Computed values

crystal & case & method & remark & result \\
\hline
clean TiN(100) surface & (cyclopentadienyl)indium adsorbed on a full inhibitor layer of butanethiol (bound by BuSH → C4H9S* + ½ H2; 5.6 per nm²), less one molecule per cell,, 1.78 nm² cell & transition-state theory on r²SCAN+rVV10 & not checked against measurements; its electronic state is in doubt; the reference layer relaxed to a lower form; with estimated vibrations & log10 of the rate constant for non-dissociative desorption in s⁻¹ at 150 °C 12.9 \\
OH-terminated amorphous HfO$_2$ (6.7 OH nm⁻²) & tetrakis(dimethylamido)hafnium adsorbed on a full inhibitor layer of p-toluidine (bound by toluidine + OH* → C7H8N* + H2O; 4.2 per nm²), 1.19 nm² cell & transition-state theory on r²SCAN+rVV10 & not checked against measurements; one patch of a glass that a learned potential made; with estimated vibrations & log10 of the rate constant for non-dissociative desorption in s⁻¹ at 150 °C 12.4 \\
bare Cu(111) & H2 adsorbed on a full inhibitor layer of butyl(dimethylamino)dimethylsilane (bound by SiMe2(nBu)(NMe2) → SiC8H20N* + ½ H2; 1.3 per nm²), 1.48 nm² cell & transition-state theory on rev-vdW-DF2//r²SCAN+rVV10 & r2SCAN+rVV10 missed its lab check on layers' densities and losses & log10 of the rate constant for non-dissociative desorption in s⁻¹ at 150 °C 12.6; log10 of the rate constant for non-dissociative desorption in s⁻¹ at 250 °C 12.7; log10 of the rate constant for non-dissociative desorption in s⁻¹ at 350 °C 12.7; log10 of the rate constant for non-dissociative desorption in s⁻¹ at 450 °C 12.6 \\